compound; space group; theory; result
rhombohedral ZrMoCN; R3m, no. 160; SevenNet-0 (machine-learned potential); "Voigt–Reuss–Hill shear modulus 48.29 GPa; E_Hill 134.8 GPa; C11 275.7 GPa; C12 196.9 GPa; C13 174.9 GPa; C33 298.5 GPa"
rhombohedral BAlAsBi; R3m, no. 160; PET-OMat-S (machine-learned potential); frequency of the lowest Γ-point optical mode (negative values denote imaginary frequencies) 65.87 cm-1